La2Au3ZnGa4 in P-4m2, In dopant on a Ga site (site 1 of 3), 1 in 16 by r2SCAN -> unit-cell edge length a 4.398 Å, lattice parameter c 10.72 Å, average of the 4 shortest interatomic distances from the doping site 2.721 Å, per-atom volume change ΔV/V0 0.946 %
Ba6IrPtAu2 in R3, Hg dopant on an Au site (site 2 of 2), 7.14% Hg by r2SCAN -> unit-cell edge length a 8.009 Å, lattice parameter c 22.03 Å, average of the 6 shortest interatomic distances from the doping site 3.450 Å, per-atom volume change ΔV/V0 0.326 %
Y2Pt3AuAl4 in P-4m2 by r2SCAN -> unit-cell edge length a 4.229 Å, lattice parameter c 10.40 Å
Pd5Au2Ag in Pbam, Cd dopant on an Ag site, 1 in 4 by r2SCAN -> unit-cell edge length a 5.649 Å, unit-cell edge length b 11.28 Å, lattice parameter c 3.980 Å, average of the 12 shortest interatomic distances from the doping site 2.832 Å, per-atom volume change ΔV/V0 0.313 %